TiAuZn6 (P4/mmm, tetragonal) | DFT (r2SCAN) | absorption of a small sphere in water (400 to 700 nm): 11 μm²/μm³ | absorption of a small sphere in water (700 to 1350 nm): 4.6 μm²/μm³
Ca12PdZn6 (Im-3, cubic) | DFT (r2SCAN) | absorption of a small sphere in water (400 to 700 nm): 48 μm²/μm³ | absorption of a small sphere in water (700 to 1350 nm): 4.9 μm²/μm³